H interstitial in an amorphous In-Hf mixed oxide (In:Hf = 5:1 by moles of metal), mean over sites / HISS (remark: a learned potential made the glass; not checked against measurements) / depth of the (+1/-1) level below the conduction band edge with only the hydride included in charge state -1: -0.53 eV
aqueous-phase ligand substitution [Sr(H2O)9]²⁺ + Br⁻ → [SrBr(H2O)6]⁺ + 3 H2O / ωB97M-V/SMD//B3LYP-D4 with no outer waters (remark: this method missed its lab check; the method's mean absolute error on like measurements is 9.3 log units) / decadic logarithm of the complexation constant at 25 °C: 2.5 / Δ_rG° at 25 °C: -14.2 kJ mol⁻¹
aluminum nitride AlN, (Y_Al + Sc_Al) complex, charge -1, spin 1/2, about C1 symmetry, nucleus: Y with 5 N at 2.15 to 3.00 Å, part of the defect, 3.05 Å from the atom with the most spin / DD-PBE0 on HSE06 geometries / local spin population from Voronoi analysis: 0.214 electrons
vapor-phase conversion of HfI4 and GeH3 into HfI3 and GeH3I by an abstraction mechanism / PW6B95-D3(BJ)//ωB97X-D3(BJ) (remark: the same calculation in ωB97M-V missed its lab check on activation energies; the saddle lies below the separated products; part of the path wasn't followed, so the barrier may be higher; strong spin-orbit coupling is left out) / transition-state enthalpy at 298 K (relative to the separated reactants, doublet path): 35.1 kJ/mol
a-InGaZnO (In:Ga:Zn = 1:4:1), O atom (bonded to 2 Ga; 2.61 Å from the defect) at an O vacancy holding one H (charge +1; as H on metal; the missing O was bonded to 2 Ga and 1 Zn; nearest metals Ga at 1.7 Å, Ga at 2.2 Å, Zn at 2.7 Å, Ga at 2.9 Å and Ga at 3.5 Å) / HSE06 on r²SCAN geometries (remark: such values missed their lab check; a learned potential made the glass; the sign means little, as η is near 1) / C_Q (e²qQ/h) of ¹⁷O: 5.00 MHz
θ-Al2O3, V_O, on the O site with 3 Al neighbours at a mean 1.79 Å, net spin 0 μB at charge 0 and 1 μB at charge -1 / HISS / mass-weighted structural difference ΔQ = (Σ m_i ΔR_i²)^½ between charge states 0 and -1: 1.51 amu^½ Å / ΔR_max between charge states 0 and -1: 0.13 angstrom
HfSiO4 (I41/amd), La on Hf's site next to La on Hf's site, charge 0, spin 1, about C1 symmetry, nucleus: Hf with 8 O at 2.03 to 2.30 Å, 2.09 Å from the atom with the most spin / DD-PBE0 on HSE06 geometries (remark: the defect's images may have set the spin's place; the isotropic part lacks core polarization) / isotropic component of the ¹⁷⁷Hf hyperfine tensor: -9.12 MHz / ¹⁷⁷Hf anisotropic hyperfine parameter b (A∥ = a + 2b): -0.30 MHz
short-circuited Rh/o-Hf0.5Zr0.5O2/Rh heterostructure (polar Pca2_1 phase, all layers (111)-oriented), 6 cation planes thick, ordered alloy, fcc Rh strained to fit the film, abrupt single-domain model, polarization counted from cubic fluorite, with 1/2 F added for each outermost cation at its top interface, polarized away from the top interface / PBEsol with a finer k-mesh on r²SCAN+rVV10 geometries (remark: not checked against measurements; includes any change in the interface's reconstruction) / energy change from the stoichiometric interface (relative to F2 at 0 K, uncorrected): -2.85 eV per F added
Zn2SnO4 (P4122) doped with Ti on 6.25% of the Sn sites (7.7×10²⁰ cm⁻³), periodic array of neutral dopants, at the undoped r2SCAN lattice, no spin-orbit coupling / LAK on r²SCAN geometries (remark: not checked against measurements) / mean position of the second-lowest Ti d resonance in the conduction band with respect to the valence band top: 5.72 eV / lowest energy of the second-lowest Ti d-like level lying in the conduction band, measured from the valence-band maximum: 5.52 eV / upper edge of the second-lowest titanium d level in the conduction band above the valence-band maximum: 6.05 eV / occupation of the second Ti d level from the bottom within the conduction band: 0.0 % / Ti site projection of the second Ti d-derived level from the bottom of those in the conduction band: 36 %
Rh (Fm-3m), randomly placed Ti atoms on Rh sites, 2.9 per 100 lattice sites / PBEsol / density: 12.5 g cm⁻³ / volumetric strain with respect to the ideal crystal with an equal number of sites (error bar of at least 0.5 percentage points): 0.3 %
gallium antimonide GaSb, (H_i + H_i) complex, charge 0, C1 but nearly Cs symmetry, local vibrational mode: the highest of 4, mainly a stretch of H-H / PBEsol at r²SCAN's lattice / harmonic wavenumber for a supercell of 64 lattice sites with single-k-point sampling: 3759 cm-1
monoclinic HfO2, (V_O + Nb_Hf) complex, charge -3, spin 1, on the O site with 3 Hf at a mean 2.08 Å, about C1 symmetry / r²SCAN on HSE06 geometries (remark: the ground state is unsure) / total spin population on the Hf atoms: 0.24 electrons / total spin population on the Nb atoms: 1.43 electrons / total spin population on the O atoms: 0.33 electrons
amorphous HfO2 between Ti3AlC(001) electrodes, added O atom (bonded to 1 Al at 1.85 Å, 1 Hf at 2.02 Å and 2 Ti at 2.22 to 2.36 Å; 1.2 Å outside the electrode's outer plane) at interstitial O (1.2 Å outside the electrode's outer plane) in a stack / LAK ΔSCF on r²SCAN geometries (remark: atoms' shifts narrowly missed their lab check; one small model of the interface; includes a wider rearrangement of the stack; the stack's own moments are left out; the shift's zero is unsure by a few tenths of an eV) / O 1s core-level shift relative to the mean binding energy 3 to 5.5 Å from the metal in defect-free amorphous HfO2: -0.49 eV
3C-SiC, W_Si, neutral, 2 unpaired electrons / PBEsol (remark: from a small supercell, whose images affect the defect strongly) / shortest W–C distance around W (×4): 2.01 angstrom
α-cristobalite SiO2(101) with a single-silanol density of 4.9 nm⁻², reaction O-SiH(NMe2)2* + MeOH → O-SiH(NMe2)(OMe)* + HNMe2 (co-reactant's ligand exchange; following O-H* + SiH(NMe2)3 → O-SiH(NMe2)2* + HNMe2; the grafted Si is bonded to one O of the surface), 1.63 nm² cell / rev-vdW-DF2//r²SCAN+rVV10 (remark: not checked against measurements) / adsorption energy prior to reaction (negative values indicate binding): -0.74 eV / energy of the separated products relative to the separated reactants: -0.36 eV / energy of the separated products relative to the separated reactants for the best site identified: -0.57 eV / energy of reaction with all products still adsorbed, relative to the isolated reactants: -0.75 eV / ΔE for desorption of the volatile product: 0.39 eV
amorphous Ga-Zn oxide (Ga:Zn = 5:1), O atom (bonded to 3 Ga; 3.18 Å from the defect) at an O vacancy (charge +2; the missing O was bonded to 3 Ga; nearest metals Ga at 1.9 Å, Ga at 2.2 Å, Ga at 2.3 Å, Ga at 3.0 Å and Ga at 3.5 Å) / r2SCAN (remark: not checked against measurements; a learned potential made the glass; without the cell's charged background, about 0.2 eV higher per unit of positive charge; with the core hole its sign may differ) / initial-state O 1s core-level shift (CLS) from the mean O binding energy in the defect-free film: 0.49 eV / O 1s binding energy shift without final-state effects, relative to the same atom in the absence of the defect: -0.01 eV